Calculated properties

r²SCAN+rVV10 run on a shorted capacitor of polar (Pca21) Hf0.5Zr0.5O2 (001) between Mo(110) electrodes, 8 cation planes thick, ordered alloy, bcc Mo strained to fit the film, abrupt single-domain model, polarization counted from cubic fluorite, with La in place of all the outermost cations and 1/2 O removed for each outermost cation at its top interface, polarized toward the top interface (remark: not checked against measurements) finished: n-type Schottky barrier shift at the top interface with respect to the stoichiometric case = 0.07 eV
r²SCAN+rVV10//rev-vdW-DF2 run on the reaction Al(CH3)2I* → Al(CH3)I* + CH3* on Mo(110) (remark: the same calculation in rev-vdW-DF2 missed its lab check; no saddle was found on the path; a reactant or product has no intact minimum; further bonds break past the saddle) finished: E_max of the proposed path vs. gas-phase reactant = -0.97 eV